First-principles data

CaScSe2(100) (space group P4/nmm), 9.9 Å film
functional: HSE06
remark: doubtful
density of electronic states g(E) within roughly 0.2 eV on either side of the Fermi level: 0.414 states/eV per atom

Li2IrSi3 (space group P63/mmc), (10-10) surface, 4.3 Å film
functional: vdW-DF2
remark: doubtful
density of electronic states g(E) within roughly 0.2 eV on either side of the Fermi level: 0.408 states/eV per atom